First-principles data

Compound, Space group, System, Method, Result
NiRe (201), P4/mmm, -, r2SCAN, surface energy 2.80 J/m2
Ti2O(PO4)2·2H2O, P-1, -, "r2SCAN+rVV10, harmonic", "lowest optical phonon at Γ (negative if imaginary) by r2SCAN 56 cm⁻¹; highest phonon at Γ without the LO shift by r2SCAN 3690 cm⁻¹; lowest phonon among the waves that double the cell (negative if imaginary) by r2SCAN 40 cm⁻¹; most imaginary phonon (negative, or 0 if there is none) by r2SCAN 0 cm⁻¹; top of the phonon spectrum by r2SCAN 3694 cm⁻¹; mean phonon frequency by r2SCAN 735 cm⁻¹"
Sr4SbAsO, I4mm, -, HSE06, computed band gap 1.74 eV
Pb4SeS3, R-3m, -, r2SCAN, shear modulus 31 GPa; Young's modulus 79 GPa
LiHoW2O8, P2/c, -, r2SCAN, formation energy -2.76 eV/atom
GaNiTm, Pnma, -, r2SCAN, shear modulus 32 GPa; Young's modulus 86 GPa
pyroxene-type GaBiO3, -, -, derived from DFT (r2SCAN), band gap of the r2SCAN run from which G0W0 starts 2.41 eV
Fe6GeB2, C2/m, "double counting: fixed, bands: r2scan, kelvin: 600", "r2SCAN+DMFT at 600 K with a fixed double counting, paramagnetic", paramagnet's gap by DMFT 0.0 eV; paramagnet's largest lasting local moment along one axis by DMFT 2.30 μB; largest instantaneous local moment along one axis by DMFT 2.61 μB